Computed values

[rigid-ion Morse (force field)] monoclinic barium strontium zinc oxide (Ba3SrZn4O8) (Pm): K_0 = 89 GPa
[N12] cubic Sr-Ti-Ir-In compound SrTiIrIn (F-43m) (remark: doubtful: the cell is unstable against strain in DFT): K_0 = 104 GPa
[MACE-MPA-0+D3(BJ) (machine-learned potential)] monoclinic ZrTiSe4Br4 (C2): K_0 = 26 GPa
[SevenNet-0 (machine-learned potential)] tetragonal Au-Ag-In compound Au2AgIn (I-4m2): K_0 = 102 GPa
[SevenNet-0 (machine-learned potential)] hexagonal Ti-Cd compound Ti4Cd3 (P6/mmm): K_0 = 104 GPa
[HSE06] cubic Pt-Cu-Li compound Pt2CuLi (Fm-3m): K_0 = 156 GPa
[PBEsol] hexagonal chromium tin germanide (Cr3SnGe2) (P6/mmm): K_0 = 162 GPa
[r2SCAN+D3(BJ)] LuFClI (R3m): K_0 = 32 GPa
[PBEsol] YTi2Ru3 (P4/mmm): K_0 = 185 GPa
[PBEsol] monoclinic In2Ga2PSbN2 (Pm): K_0 = 83 GPa
[PET-OMAD-S (machine-learned potential)] orthorhombic Al2SSe2 (Imm2): K_0 = 27 GPa
[PBEsol] cubic Sc-Ti-Al compound ScTiAl6 (Fm-3m): K_0 = 101 GPa
[PBEsol] monoclinic Cs5HBr3F (Cm): K_0 = 11 GPa
[PET-MAD-S 1.6 (machine-learned potential)] rhombohedral cesium potassium bromide (CsKBr2) (R-3m): K_0 = 12 GPa
[MACE-MPA-0 (machine-learned potential)] monoclinic AuBO2 (Cc): K_0 = 40 GPa
[MACE-MPA-0 (machine-learned potential)] tetragonal MgB2SiN4 (I-42m): K_0 = 227 GPa